Simulation summary

| compound | symmetry | method | result |
|---|---|---|---|
| MgZn | Pm-3m | DFT (r2SCAN) | small-sphere absorption in water over the 400–700 nm range 8.2 μm²/μm³; small-sphere absorption in water over the 700–1350 nm range 0.80 μm²/μm³ |
| Tl2Ta2O7 | Fd-3m | hybrid DFT (HSE06) | calculated Eg^SOC 0.00 eV |
| Li3Ni2Co2O8 | P-1 | r2SCAN+U | 300 K effective density of valence-band states NV 2.5e+19 per cm³; splitting between the top valence band and the next same-spin band 0.25 eV; absolute VBM↑–VBM↓ separation 1.04 eV |
| RhInSn3 | C2/m | DFT (r2SCAN) | ωp 4.34 eV; r.m.s. Fermi speed 7.22 ×10⁵ m/s; resistivity–mean free path product (ρλ) 19.6 ×10⁻¹⁶ Ω m²; smallest intraband plasma frequency 4.03 eV; maximum plasma energy ħω_p 4.53 eV; figure of merit ρλ along the optimal transport axis 17.9 ×10⁻¹⁶ Ω m² |
| FeCoB2 | Pmn21 | DFT (r2SCAN) | Fe 3d partial density of states at the Fermi level per eV per Fe atom 0.96; Co 3d partial density of states at the Fermi level per eV per Co atom 0.61; B 2p partial density of states at the Fermi level per eV per B atom 0.097 |
| C17H16N4 | Pc | r2SCAN+rVV10 | Bader volume averaged over C sites 9.3 Å³; Bader volume averaged over H sites 6.6 Å³; Bader volume averaged over N sites 19.0 Å³ |
| LuCo3P2 | Pmmn | DFT (r2SCAN) | net spin moment 0.2 Bohr magnetons per atom |
| RbLiUS3 | Cmcm | hybrid DFT (HSE06) | calculated direct gap Eg^dir 2.74 eV |
| Nb3Pd | Cmmm | DFT (r2SCAN) | calculated energy gap 0.0 eV |
| La2FePtN | P4/mmm | DFT (r2SCAN) | average interband dielectric loss factor ε″ over the 800–2500 nm band 22 |
| Ba2Co3N2 | Cmce | DFT (r2SCAN) | Ba 5p orbital occupancy per atom 6.0; mean energy of the filled barium 5p states measured from the valence band edge -13.63 eV; Co 3d orbital occupancy per atom 7.7; mean energy of the filled cobalt 3d states measured from the valence band edge -2.16 eV; N 2p orbital occupancy per atom 4.4; mean energy of the filled nitrogen 2p states measured from the valence band edge -4.58 eV |
| C12H12Na2O14Rb2 | P-1 | r2SCAN+rVV10 shifted to the HSE06 gap | refractive index n (λ → ∞) 1.56; electronic part of the relative permittivity (εel) 2.43; refractive index n (λ = 589 nm) 1.57; birefringence in the long-wavelength limit 0.074; birefringence value (Δn) at λ = 589 nm 0.078; Abbe coefficient 64 |
| TiNb2Sn | P4/mmm | DFT (r2SCAN) | average interband dielectric loss factor ε″ over the 800–2500 nm band 42 |
| Sc5ZrIn3 | P63/mcm | DFT (r2SCAN) | net spin moment 0.2 Bohr magnetons per atom |
| LaSe2Br2 | P-1 | r2SCAN+rVV10 | me* 0.55 m₀ |
| Sc2MgTiC | P4/mmm | DFT (r2SCAN) | ρλ along the worst axis 41.8 ×10⁻¹⁶ Ω m² |